CaHg₂Pd₉ in No. 139
functional: DFT (r2SCAN)
shear modulus μ: 38 GPa
Young's modulus of elasticity: 105 GPa

Mg₂Zn in No. 140
functional: DFT (r2SCAN)
shear modulus μ: 15 GPa
Young's modulus of elasticity: 42 GPa

BaFeO₂ in No. 123
functional: r²SCAN+U
shear modulus μ: 60 GPa
Young's modulus of elasticity: 151 GPa

Pt₃W in No. 8
functional: DFT (r2SCAN)
shear modulus μ: 128 GPa
Young's modulus of elasticity: 336 GPa

Nb3In2C2 in P-3m1
functional: DFT (r2SCAN)
shear modulus μ: 91 GPa
Young's modulus of elasticity: 228 GPa

Ho5Mn2O12 in C2/m
functional: r²SCAN+U
shear modulus μ: 80 GPa
Young's modulus of elasticity: 208 GPa

GdIn₇Se₁₉Te in No. 1
functional: r²SCAN+rVV10
shear modulus μ: 9 GPa
Young's modulus of elasticity: 24 GPa

AgH₂LiO₈Si₂Zn₂ in No. 1
functional: r²SCAN+D4
shear modulus μ: 25 GPa
Young's modulus of elasticity: 69 GPa

As₃Sc₇Se in No. 129
functional: DFT (r2SCAN)
shear modulus μ: 58 GPa
Young's modulus of elasticity: 143 GPa

Ge₂Mo₃Si₄ in No. 69
functional: DFT (r2SCAN)
shear modulus μ: 180 GPa
Young's modulus of elasticity: 417 GPa

ReTa₃ in No. 71
functional: DFT (r2SCAN)
shear modulus μ: 97 GPa
Young's modulus of elasticity: 257 GPa

AlRuO4 in P21/c
functional: DFT (r2SCAN)
shear modulus μ: 116 GPa
Young's modulus of elasticity: 300 GPa

Cu₂MoO₄ in No. 125
functional: r²SCAN+U
shear modulus μ: 18 GPa
Young's modulus of elasticity: 50 GPa

HfI₄Rb₂S in No. 123
functional: r²SCAN+rVV10
shear modulus μ: 10 GPa
Young's modulus of elasticity: 24 GPa

AsCaLi in No. 62
functional: r²SCAN+rVV10
shear modulus μ: 38 GPa
Young's modulus of elasticity: 90 GPa

Be₆Mn₂Si in No. 164
functional: DFT (r2SCAN)
shear modulus μ: 165 GPa
Young's modulus of elasticity: 353 GPa

HfNi₄P₄ in No. 123
functional: DFT (r2SCAN)
shear modulus μ: 52 GPa
Young's modulus of elasticity: 140 GPa

Li2CaZr2N4 in R-3m
functional: DFT (r2SCAN)
shear modulus μ: 127 GPa
Young's modulus of elasticity: 301 GPa

AlPt₅Si₇Zn₂ in No. 160
functional: DFT (r2SCAN)
shear modulus μ: 23 GPa
Young's modulus of elasticity: 66 GPa

PtTa₃ in No. 223
functional: DFT (r2SCAN)
shear modulus μ: 109 GPa
Young's modulus of elasticity: 283 GPa

CsGe₃Pt₄ in No. 63
functional: DFT (r2SCAN)
shear modulus μ: 14 GPa
Young's modulus of elasticity: 36 GPa

As₈Cs₂Na₂P₄Si₁₁Sn in No. 6
functional: DFT (r2SCAN)
shear modulus μ: 18 GPa
Young's modulus of elasticity: 44 GPa

Be₇Os₅Sm₆ in No. 193
functional: DFT (r2SCAN)
shear modulus μ: 35 GPa
Young's modulus of elasticity: 94 GPa

Ni2GeTe in P3m1
functional: DFT (r2SCAN)
shear modulus μ: 22 GPa
Young's modulus of elasticity: 57 GPa

STa₄ in No. 129
functional: r²SCAN+D4
shear modulus μ: 64 GPa
Young's modulus of elasticity: 159 GPa

Cs8Mo3AsO16 in P-1
functional: r²SCAN+U
shear modulus μ: 8 GPa
Young's modulus of elasticity: 22 GPa

CN₄Sc₃ThZr in No. 8
functional: DFT (r2SCAN)
shear modulus μ: 123 GPa
Young's modulus of elasticity: 303 GPa

K8Hg3CdTe4 in Pm-3m
functional: r²SCAN+rVV10
shear modulus μ: 12 GPa
Young's modulus of elasticity: 30 GPa

NiPtTa in No. 59
functional: DFT (r2SCAN)
shear modulus μ: 61 GPa
Young's modulus of elasticity: 168 GPa

CdSn₄Te₅ in No. 166
functional: r²SCAN+rVV10
shear modulus μ: 22 GPa
Young's modulus of elasticity: 56 GPa

Bi₂ScSeTh₂ in No. 164
functional: r²SCAN+rVV10
shear modulus μ: 32 GPa
Young's modulus of elasticity: 85 GPa

BiAlSn6O16 in P2
functional: DFT (r2SCAN)
shear modulus μ: 90 GPa
Young's modulus of elasticity: 234 GPa